DFT results

| crystal | space group | method | remark | result |
|---|---|---|---|---|
| Cu₅AgNi | I4mm | EAM (force field) | - | isotropic shear modulus μ (Hill approximation) 34.20 GPa; Young's modulus (Voigt–Reuss–Hill average) 93.37 GPa; elastic tensor component C11 161.0 GPa; elastic tensor component C12 62.66 GPa; elastic tensor component C13 111.1 GPa; elastic tensor component C33 175.0 GPa |
| InCd₂NaS₄ | I-42m | DFT (PBEsol) | without LO-TO splitting | ω_max(Γ) 311 cm^-1 |